Simulation summary

germanium-doped AlSb containing 10 mol% GaSb, with a dopant concentration of 10^19.33 cm⁻³, after growth in 10^−3 bar of hydrogen at 700 °C and anion share 0 followed by annealing at 350 °C was studied in VASP (PBEsol with hybrid band edges) (remark: in holes, at the solubility limit), where its base-10 logarithm of the doping limit per cm³ equals 19.24.

Within the Bethe-Salpeter equation (on r²SCAN's bands, from HSE06's gap), Na2PtH6 (Fm-3m) (gap: HSE06) is found to have an optical gap (first bright exciton, based on the HSE06 fundamental gap) of 4.81 eV.

Within r²SCAN+rVV10, the (100) surface plane of H2 Nb2 Sn1 Ti1 (Ama2, No. 40) is found to have a surface energy σ of 2.07 J/m^2.

In7 Pt3 (Im-3m, No. 229) was studied in PBE, where its ΔHf equals -0.42 eV atom⁻¹.

the NC–Si–S–Si–F surface dimer under +1.6% strain was studied in VASP (PBE, initial state), where its N 1s chemical shift equals -1.08 eV and its Si 2p core-level shift of the right atom equals 0.74 eV.

Al3 Si1 U1 (Cmmm, No. 65) was studied in r²SCAN, where its density ρ equals 6.41 g cm⁻³, its decomposition energy ΔEd (compound minus competing phases) equals 40 meV atom⁻¹, its cohesive energy (E_coh) equals 4.39 eV atom⁻¹ and its total density of states (TDOS) at EF equals 0.57 per eV per atom.

lead hafnate (I4/m, No. 87) was studied in r²SCAN, where its ΔHf equals -2.69 eV atom⁻¹.

Within r²SCAN, otavite (CdCO3) (R-3c) is found to have a donor level depth EC − ED (hydrogenic model) of 161.93 meV, an effective donor Bohr radius aD of 5.0 Å and a static permittivity εs in the screened Coulomb potential of a point charge of 9.7.